We ran vdW-DF-C09 on a (001) slab of orthorhombic GaRh5Y6 [Immm] (21.7 Å film) and found that its density of states within about 0.2 eV of the Fermi level is 0.613 states/eV per atom.

We ran WC on a (100) slab of tetragonal VTa2Si2 [P4/mbm] (12.9 Å film) and found that its density of states within about 0.2 eV of the Fermi level is 0.659 states/eV per atom.

When monoclinic SbVS4 [P2/m] is calculated with r2SCAN+D3(BJ), the density of states within about 0.2 eV of the Fermi level is 0.380 states/eV per atom.

We ran mBEEF on a thin film exposing the (100) face of ZnLaAs2 (about 8 Å thick (on the ordered crystal's own axes), with Mg for the outermost Zn) and found that its density of states within about 0.2 eV of the Fermi level is 0.487 states/eV per atom.

We ran r2SCAN meta-GGA on a (100) slab of tetragonal SnGe7C2 [I-4m2] (3.7 Å film) (remark: doubtful) and found that its density of states within about 0.2 eV of the Fermi level is 0.200 states/eV per atom.

When a (001) slab of tetragonal YMgGe [I4/mmm] (7.6 Å film) is calculated with r2SCAN meta-GGA, the density of states within about 0.2 eV of the Fermi level is 0.097 states/eV per atom.

We ran r2SCAN+D3(BJ) on a two-dimensional structure of monoclinic Ga4S3Te3 [Cm] (2 layers) and found that its density of states within about 0.2 eV of the Fermi level is 0.144 states/eV per atom.

We ran HSE06 hybrid DFT on a thin film exposing the (100) face of Ni3Sr2 (about 8 Å thick) (remark: doubtful: the cells may be in different spin or electronic states, so their differences needn't come from the stated change) and found that its density of states within about 0.2 eV of the Fermi level is 0.723 states/eV per atom.

When a (100) slab of orthorhombic CrTa5 [Cmmm] (9.2 Å film) is calculated with BEEF-vdW, the density of states within about 0.2 eV of the Fermi level is 1.204 states/eV per atom.

We ran r2SCAN+rVV10 on a (010) slab of monoclinic Sn3CuNi3 [Cm] (10.1 Å film) and found that its density of states within about 0.2 eV of the Fermi level is 0.657 states/eV per atom.

We ran r2SCAN meta-GGA on the (110) surface of MgHfZrAg [P4mm] (4.5 Å film) and found that its density of states within about 0.2 eV of the Fermi level is 0.686 states/eV per atom.

We ran DFT (PBEsol) on a thin film exposing the (100) face of PdLaSb2 (about 9 Å thick, with Sn for the outermost Sb) (remark: doubtful) and found that its density of states within about 0.2 eV of the Fermi level is 0.505 states/eV per atom.